compound & symmetry & case & theory & remark & result \\
\hline
CuHg2BSe4 & I-42m & - & r2SCAN+rVV10 & no self-trapped carrier was found & self-trapping energy for holes 0.00 eV \\
Sc2S & P4/nmm & - & r²SCAN & - & maximum local moment m_max 0.18 μ_B; net magnetization 0.07 T; magnitude of the spin polarisation of the Fermi-level density of states 11 %; min(E_non-FM) − EFM 13 meV per magnetic atom \\
Lu3Ru2Cd & P4/mmm & - & r2SCAN+rVV10 & - & shear modulus μ 48 GPa; tensile modulus 124 GPa \\
Ca2Sb2O7 & Imma & (011) surface & r²SCAN & may be polar & surface formation energy 1.68 J/m^2 \\